When Cl on S's site in tetragonal SiS2 (I-42d) is calculated with DD-RSH-CAM, the (+1/0) CTL above the VBM is 3.04 eV, the (+1/0) CTL below the CBM is 1.86 eV, the (0/-1) CTL above the VBM is 3.47 eV and the (0/-1) CTL below the CBM is 1.44 eV.
When a silicon vacancy defect in chalcopyrite magnesium silicon arsenide (#122) is calculated with r²SCAN with HSE06 band edges (remark: further charges may be stable), the (+2/+1) CTL above the VBM is 0.45 eV, the (+2/+1) CTL below the CBM is 1.36 eV, the (+1/0) CTL above the VBM is 0.58 eV and the (+1/0) CTL below the CBM is 1.23 eV.
We ran r²SCAN+rVV10 on the (011̄) C₂₄H₂₄Cl₆Cu₂N₄O₈ surface (#2) (terminated by Cl over HCl, Cl, half a plane of C₂H₂, CH₂ and H) and found that its outward relaxation of surface Cl atoms relative to the slab center is 0.06 Å.
When the (130) CuErSrS₃ surface (#63) (terminated by Cu over SrS, from the bulk band edges) is calculated with HSE06 hybrid DFT (remark: 4f levels left out), the VBM depth below vacuum is 4.72 eV.